Computed values

Task: estimate the DFT-PBEsol result for In3Al2P5 (Cm) (remark: doubtful: two programs disagree under PBEsol).
Answer: electron effective mass 0.12 m_e

Q: What does GLLB-SC give for zinc germanium nitride (I-42d)?
A: The electron effective mass is 0.19 m_e.

Q: What does DFT-r2SCAN give for Mg3Hg2STe2Se2 (Pm) (remark: doubtful: the gap is so narrow that the bands may be inverted)?
A: The electron effective mass is 0.08 m_e.

Q: What does DFT (LDA) give for Li8Te3S (Pm-3m)?
A: The electron effective mass is 0.34 m_e.